Simulation summary

[transition-state theory on HSE06-D3(BJ)//r2SCAN+rVV10] amorphous Al2O3 with 7.2 OH per nm², MoCl5 adsorbed on a full inhibitor layer of benzotriazole (bound by benzotriazole + OH* → C6H4N3* + H2O; 3.6 per nm²), 1.11 nm² cell (remark: not checked against measurements; one patch of a glass that a learned potential made; the slab has a lower form; with estimated vibrations): Arrhenius activation energy of molecular desorption (400 °C) = 0.67 eV, log10 of the rate constant of molecular desorption in s⁻¹ (250 °C) = 10.0, log10 of the rate constant of molecular desorption in s⁻¹ (400 °C) = 11.5, log10 of the rate constant of molecular desorption in s⁻¹ (550 °C) = 12.4